Crystal & Symmetry & Functional & Remark & Result \\
\hline
I$_{2}$Se$_{2}$Th & C2/m & r2SCAN+rVV10 & - & ΔH$_{f}$ -1.3 eV per atom \\
Ti3V2Sb(PO4)6 & R3 & r2SCAN+U & - & number of electrons in occupied 3d states per Ti atom 1.9; occupied Ti 3d band center relative to the valence band maximum -5.50 eV; number of electrons in occupied 3d states per V atom 3.4; occupied V 3d band center relative to the valence band maximum -0.93 eV; number of electrons in occupied 5s states per Sb atom 1.8; occupied Sb 5s band center relative to the valence band maximum -6.95 eV \\
MgPt$_{2}$Y & P4/mmm & DFT-r2SCAN & - & ε$_{1}$ at 633 nm -12; imaginary relative permittivity (2nk) at 633 nm 17 \\
CsC3ON3 & P21/c & DFT-r2SCAN & - & size of the O NMR quadrupolar coupling C$_{Q}$ 14.1 MHz; maximum oxygen nuclear quadrupole resonance (NQR) frequency 4.05 MHz \\
Y3CuAg & Cmcm & DFT-r2SCAN & metallic, and in good metals electrons carry most of the heat & ratio of bulk modulus to shear modulus 1.88; longitudinal acoustic velocity 4.24 km s⁻¹; transverse sound velocity 2.37 km s⁻¹; average sound velocity 2.64 km s⁻¹; characteristic Debye temperature Θ 270 K; minimum lattice thermal conductivity 0.59 W/(m K) \\
HLiS & Pmc2$_{1}$ & DFT-r2SCAN & - & hole effective mass along a 0.57 m0; hole eff. mass (c direction) 2.1 m0; hole effective mass along b 2.1 m0 \\
Ag6Al5 & Cm & DFT-r2SCAN & metallic, and in good metals electrons carry most of the heat & ratio of bulk modulus to shear modulus 3.36; longitudinal acoustic velocity 4.46 km s⁻¹; transverse sound velocity 2.06 km s⁻¹; average sound velocity 2.32 km s⁻¹; characteristic Debye temperature Θ 271 K; minimum lattice thermal conductivity 0.74 W/(m K) \\
La$_{2}$O$_{4}$ & Immm & DFT-r2SCAN & - & compression modulus 98 GPa \\
Ga$_{2}$S$_{4}$Sr & Fddd & DFT-r2SCAN & - & compression modulus 43 GPa \\
BeCoO$_{6}$Si$_{2}$ & Ibam & r2SCAN+U shifted to the HSE06 gap & - & refractive index along the a axis at 589 nm 1.62; refractive index at 589 nm for light polarized along b 1.58; RI at 589 nm (along c) 1.59 \\
As$_{2}$NiRb$_{2}$ & Cmcm & r2SCAN+rVV10 & - & formation energy relative to the convex hull 0.0 meV per atom; cohesive energy of the solid 3.06 eV per atom; crystallographic density D$_{x}$ 4.48 g/cm³ \\
CuPt$_{3}$Zn$_{4}$ & I4/mmm & DFT-r2SCAN & - & width of the energy range where the principal components of Re ε differ in sign 0.00 eV; average interband ε₂ between 800 and 2500 nm 27 \\
O$_{4}$PaPu & I4$_{1}$/amd & r2SCAN shifted to the HSE06 gap & - & index of refraction at 589 nm for light polarized perpendicular to the c-axis 3.23; RI at 589 nm (along c) 2.91 \\
AsHf$_{2}$S$_{2}$ & R-3m & r2SCAN+rVV10 & - & perceptual lightness L* 59; a* 10; colour coordinate b* 0.00; metric chroma C*$_{ab}$ 10 \\
HfRb$_{2}$S$_{2}$Te & Cmcm & r2SCAN+rVV10 & - & electron effective mass along [001] 0.27 m0; electron effective mass along a 2.0 m0; electron effective mass m$_{e}$* along the b direction 8.2 m0 \\
Ba$_{3}$S$_{6}$Zr$_{2}$ & R-3c & r2SCAN+rVV10 & - & C11 101 GPa; C12 38.5 GPa; C13 35.1 GPa; C33 131 GPa; C44 34.8 GPa; C14 3.1 GPa \\